At the DFT (r2SCAN) level, a (212)-oriented surface of Pd13Si2 (palladium silicide) in P-1 shows a γ_surf of 1.46 J/m2.
According to r²SCAN+rVV10, a (10-13)-oriented surface of cesium arsenide (Cs3As) in P63cm (remark: perhaps lowered by a distortion) has a γ_surf of 0.29 J/m2.
According to r²SCAN+U, a (11-20)-oriented surface of CoAuO2 (cobalt gold oxide) in P63/mmc (spin-unpolarized) has a γ_surf of 1.69 J/m2.
At the DFT (r2SCAN) level, the ReTa2RhBi12O28(001) surface in P1 (remark: may be polar) shows a γ_surf of 0.61 J/m2.
According to DFT (r2SCAN), the In4Sc6Ag5Li5O20(130) surface in C2/m has a γ_surf of 1.24 J/m2.
At the DFT (r2SCAN) level, a (116)-oriented surface of Ta2WRe4Al intermetallic in I4/mmm shows a γ_surf of 3.48 J/m2.
According to DFT (r2SCAN), the (210) surface of Sr3LaAl2Ta2O12 in Pn-3m has a γ_surf of 1.38 J/m2.
According to DFT (r2SCAN), the (211) surface of Lu2Pt2O7 in Fd-3m (remark: may be polar) has a γ_surf of 2.24 J/m2.
At the DFT (r2SCAN) level, a (10-2)-oriented surface of Ti3NbGaGe7 (titanium niobium gallium germanide) in C2 shows a γ_surf of 1.51 J/m2.
At the DFT (r2SCAN) level, a (8-3-52)-oriented surface of Nb6Tc7Al intermetallic in R-3 shows a γ_surf of 3.00 J/m2.
At the DFT (r2SCAN) level, the La3BSb(100) surface in Pm-3m shows a γ_surf of 0.63 J/m2.
At the DFT (r2SCAN) level, the (001) surface of Mg6Pd5HfBr36 in C2 shows a γ_surf of 0.03 J/m2.
According to r²SCAN+rVV10, the (01-1) surface of K2PbSnIBrCl4 in P-1 has a γ_surf of 0.25 J/m2.
According to DFT (r2SCAN), the (111) surface of Sc2NiGa in Fm-3m has a γ_surf of 1.45 J/m2.
At the r²SCAN+rVV10 level, the (110) surface of BaIr4Bi12 in Im-3 shows a γ_surf of 0.88 J/m2.
At the DFT (r2SCAN) level, the inverse spinel nickel ferrite(001) surface in Imma (remark: may be polar) shows a γ_surf of 1.52 J/m2.